r²SCAN predicts that tetragonal HfTiMoAl (space group P4mm, #99) has an imaginary part of the interband dielectric function at 0.5 eV of 38, an imaginary part of the interband dielectric function at 0.75 eV of 31, an imaginary part of the interband dielectric function at 1 eV of 23, an imaginary part of the interband dielectric function at 1.25 eV of 24, an imaginary part of the interband dielectric function at 1.5 eV of 24 and an imaginary part of the interband dielectric function at 2 eV of 25.
r²SCAN predicts that VNiRhIr (space group Pmmm) has an imaginary part of the interband dielectric function at 0.5 eV of 49, an imaginary part of the interband dielectric function at 0.75 eV of 64, an imaginary part of the interband dielectric function at 1 eV of 68, an imaginary part of the interband dielectric function at 1.25 eV of 65, an imaginary part of the interband dielectric function at 1.5 eV of 65 and an imaginary part of the interband dielectric function at 2 eV of 54.
r²SCAN gives Mg8RuCu2 (space group Immm) an imaginary part of the interband dielectric function at 0.5 eV of 67, an imaginary part of the interband dielectric function at 0.75 eV of 54, an imaginary part of the interband dielectric function at 1 eV of 46, an imaginary part of the interband dielectric function at 1.25 eV of 34, an imaginary part of the interband dielectric function at 1.5 eV of 26 and an imaginary part of the interband dielectric function at 2 eV of 23.
r²SCAN predicts that orthorhombic Ag4In (space group Fdd2, #43) has an imaginary part of the interband dielectric function at 0.5 eV of 75, an imaginary part of the interband dielectric function at 0.75 eV of 55, an imaginary part of the interband dielectric function at 1 eV of 53, an imaginary part of the interband dielectric function at 1.25 eV of 29, an imaginary part of the interband dielectric function at 1.5 eV of 19 and an imaginary part of the interband dielectric function at 2 eV of 17.
r²SCAN gives tetragonal ordered Zr2Sn0.5Ge0.5 (space group P4/mcc, #124) an imaginary part of the interband dielectric function at 3 eV of 13 and an imaginary part of the interband dielectric function at 5 eV of 11.
r²SCAN gives tetragonal Y2PdGa7 (space group P4mm, #99) an imaginary part of the interband dielectric function at 0.5 eV of 67, an imaginary part of the interband dielectric function at 0.75 eV of 56, an imaginary part of the interband dielectric function at 1 eV of 43, an imaginary part of the interband dielectric function at 1.25 eV of 47, an imaginary part of the interband dielectric function at 1.5 eV of 40 and an imaginary part of the interband dielectric function at 2 eV of 33.
r²SCAN predicts that tetragonal Y2Ir4ZnSi3 (space group P-4m2, #115) has an imaginary part of the interband dielectric function at 0.5 eV of 49, an imaginary part of the interband dielectric function at 0.75 eV of 31, an imaginary part of the interband dielectric function at 1 eV of 33, an imaginary part of the interband dielectric function at 1.25 eV of 18, an imaginary part of the interband dielectric function at 1.5 eV of 20 and an imaginary part of the interband dielectric function at 2 eV of 21.
r²SCAN predicts that Pd3Cu2Au7 (space group Fmmm) has an imaginary part of the interband dielectric function at 0.5 eV of 34, an imaginary part of the interband dielectric function at 0.75 eV of 10, an imaginary part of the interband dielectric function at 1 eV of 8.8, an imaginary part of the interband dielectric function at 1.25 eV of 14, an imaginary part of the interband dielectric function at 1.5 eV of 15 and an imaginary part of the interband dielectric function at 2 eV of 13.
r²SCAN predicts that tetragonal BaRuGaP (space group P4/nmm, #129) has an imaginary part of the interband dielectric function at 0.5 eV of 20, an imaginary part of the interband dielectric function at 0.75 eV of 28, an imaginary part of the interband dielectric function at 1 eV of 23, an imaginary part of the interband dielectric function at 1.25 eV of 20, an imaginary part of the interband dielectric function at 1.5 eV of 17 and an imaginary part of the interband dielectric function at 2 eV of 9.6.
r²SCAN predicts that orthorhombic Ce2YN3 (space group Immm, #71) has an imaginary part of the interband dielectric function at 0.5 eV of 17, an imaginary part of the interband dielectric function at 0.75 eV of 10, an imaginary part of the interband dielectric function at 1 eV of 7.3, an imaginary part of the interband dielectric function at 1.25 eV of 5.0, an imaginary part of the interband dielectric function at 1.5 eV of 3.3 and an imaginary part of the interband dielectric function at 2 eV of 5.8.
r²SCAN gives hexagonal Sr2Zn2SnSi (space group P-6m2, #187) an imaginary part of the interband dielectric function at 0.5 eV of 8.7, an imaginary part of the interband dielectric function at 0.75 eV of 2.8, an imaginary part of the interband dielectric function at 1 eV of 0.42, an imaginary part of the interband dielectric function at 1.25 eV of 23, an imaginary part of the interband dielectric function at 1.5 eV of 21 and an imaginary part of the interband dielectric function at 2 eV of 20.
r²SCAN predicts that tetragonal FeRhSi (space group P4/nmm, #129) has an imaginary part of the interband dielectric function at 0.5 eV of 21, an imaginary part of the interband dielectric function at 0.75 eV of 32, an imaginary part of the interband dielectric function at 1 eV of 35, an imaginary part of the interband dielectric function at 1.25 eV of 29, an imaginary part of the interband dielectric function at 1.5 eV of 36 and an imaginary part of the interband dielectric function at 2 eV of 22.
r²SCAN gives orthorhombic LiRh2Zn3 (space group Cmmm, #65) an imaginary part of the interband dielectric function at 0.5 eV of 38, an imaginary part of the interband dielectric function at 0.75 eV of 27, an imaginary part of the interband dielectric function at 1 eV of 22, an imaginary part of the interband dielectric function at 1.25 eV of 21, an imaginary part of the interband dielectric function at 1.5 eV of 23 and an imaginary part of the interband dielectric function at 2 eV of 17.
r²SCAN gives tetragonal HfTi2As2 (space group P4/mbm, #127) an imaginary part of the interband dielectric function at 0.5 eV of 60, an imaginary part of the interband dielectric function at 0.75 eV of 47, an imaginary part of the interband dielectric function at 1 eV of 36, an imaginary part of the interband dielectric function at 1.25 eV of 33, an imaginary part of the interband dielectric function at 1.5 eV of 26 and an imaginary part of the interband dielectric function at 2 eV of 20.
r²SCAN predicts that tetragonal Zr2TcTl (space group P4/mmm, #123) has an imaginary part of the interband dielectric function at 3 eV of 22 and an imaginary part of the interband dielectric function at 5 eV of 12.
r²SCAN gives PtIn5 (space group P21/m) an imaginary part of the interband dielectric function at 0.5 eV of 124, an imaginary part of the interband dielectric function at 0.75 eV of 103, an imaginary part of the interband dielectric function at 1 eV of 74, an imaginary part of the interband dielectric function at 1.25 eV of 53, an imaginary part of the interband dielectric function at 1.5 eV of 37 and an imaginary part of the interband dielectric function at 2 eV of 24.
r²SCAN gives trigonal Mg6RhIr2 (space group P-3m1, #164) an imaginary part of the interband dielectric function at 3 eV of 9.6 and an imaginary part of the interband dielectric function at 5 eV of 4.7.
r²SCAN predicts that tetragonal Ru4InSn6 (space group I-42m, #121) has an imaginary part of the interband dielectric function at 0.5 eV of 26, an imaginary part of the interband dielectric function at 0.75 eV of 19, an imaginary part of the interband dielectric function at 1 eV of 20, an imaginary part of the interband dielectric function at 1.25 eV of 24, an imaginary part of the interband dielectric function at 1.5 eV of 18 and an imaginary part of the interband dielectric function at 2 eV of 16.
r²SCAN gives Mg14CuGa (space group P-6m2) an imaginary part of the interband dielectric function at 3 eV of 3.7 and an imaginary part of the interband dielectric function at 5 eV of 0.78.
r²SCAN gives orthorhombic Sr3Ag2Au (space group Cmmm, #65) an imaginary part of the interband dielectric function at 3 eV of 5.2 and an imaginary part of the interband dielectric function at 5 eV of 4.4.
r²SCAN predicts that Hf4MnIr2 (space group R-3m) has an imaginary part of the interband dielectric function at 0.5 eV of 22, an imaginary part of the interband dielectric function at 0.75 eV of 22, an imaginary part of the interband dielectric function at 1 eV of 18, an imaginary part of the interband dielectric function at 1.25 eV of 16, an imaginary part of the interband dielectric function at 1.5 eV of 17 and an imaginary part of the interband dielectric function at 2 eV of 17.
r²SCAN gives tetragonal ScInSn2 (space group P4/mmm, #123) an imaginary part of the interband dielectric function at 0.5 eV of 101, an imaginary part of the interband dielectric function at 0.75 eV of 99, an imaginary part of the interband dielectric function at 1 eV of 53, an imaginary part of the interband dielectric function at 1.25 eV of 35, an imaginary part of the interband dielectric function at 1.5 eV of 27 and an imaginary part of the interband dielectric function at 2 eV of 17.
r²SCAN gives orthorhombic Y3Ru2Zn9 (space group Immm, #71) an imaginary part of the interband dielectric function at 3 eV of 9.9 and an imaginary part of the interband dielectric function at 5 eV of 6.6.
r2SCAN+U+rVV10 predicts that rhombohedral CuNiF2 (space group R-3m, #166) has an imaginary part of the interband dielectric function at 0.5 eV of 0.01, an imaginary part of the interband dielectric function at 0.75 eV of 1.0, an imaginary part of the interband dielectric function at 1 eV of 2.8, an imaginary part of the interband dielectric function at 1.25 eV of 2.9, an imaginary part of the interband dielectric function at 1.5 eV of 2.9 and an imaginary part of the interband dielectric function at 2 eV of 3.2.